First-principles data

| Crystal | System | Theory | Remark | Result |
|---|---|---|---|---|
| Y₂O₃ in non-crystalline form | one Ar atom | rev-vdW-DF2 on r2SCAN+rVV10 geometries | not checked against measurements; a learned potential made the glass | energy of solution at the energetically preferred site (w.r.t. the free gas, negative means bound, median of 5 model cells) 1.20 eV |
| Ta₂O₅ in non-crystalline form | one Kr atom | PBE0-D3(BJ) on r2SCAN+rVV10 geometries | not checked against measurements; a learned potential made the glass | energy of solution at the energetically preferred site (w.r.t. the free gas, negative means bound, median of 5 model cells) 0.57 eV |
| TiO₂ in non-crystalline form | one N2 molecule | r2SCAN+rVV10 | not checked against measurements; a learned potential made the glass | energy of solution at the energetically preferred site (w.r.t. the free gas, negative means bound, median of 5 model cells) 1.07 eV; ΔE_sol with ZPE (most stable site, relative to the free gas, < 0 if bound, median of 5 cells) 1.13 eV |
| borosilicate glass with an atomic ratio B:Si = 4:15 (modeled as Si₃₀B₈O₇₂) | one He atom | PBE0-D3(BJ) on r2SCAN+rVV10 geometries | not checked against measurements; the glass is a bond-switching model | energy of solution at the energetically preferred site (w.r.t. the free gas, negative means bound, median of 5 model cells) -0.05 eV |
| amorphous TiSi2O6 | one NO molecule | r2SCAN on r2SCAN+rVV10 geometries | not checked against measurements; a learned potential made the glass; the search can miss sites where the gas takes an electron or reacts; in some cells counted from a lower form of the glass | energy of solution at the energetically preferred site (w.r.t. the free gas, negative means bound, median of 5 model cells) -0.22 eV |
| LaAlO₃ in non-crystalline form | one Ar atom | rev-vdW-DF2 on r2SCAN+rVV10 geometries | not checked against measurements; a learned potential made the glass; in some cells counted from a lower form of the glass, or a structure isn't fully relaxed | energy of solution at the energetically preferred site (w.r.t. the free gas, negative means bound, median of 5 model cells) 0.92 eV |
| GeSe₂ in non-crystalline form | one Ne atom | PBE0-D3(BJ) on r2SCAN+rVV10 geometries | not checked against measurements; a learned potential made the glass | energy of solution at the energetically preferred site (w.r.t. the free gas, negative means bound, median of 5 model cells) -0.07 eV |